- AlH(CH3)I on the (001) face of Al/Cu-terminated η2-CuAl in the b < c < a setting: rev-vdW-DF2 intramolecular Al–H bond length of the adsorbed species 1.78 Å, intramolecular Al–I bond length of the adsorbed species 2.74 Å
- AlH(CH3) adsorbed on Al-terminated RuAl(100) carrying 3.1 preadsorbed C5H5 per nm², lateral cell area: 1.61 nm²: rev-vdW-DF2 intramolecular Al–H bond length of the adsorbed species 1.74 Å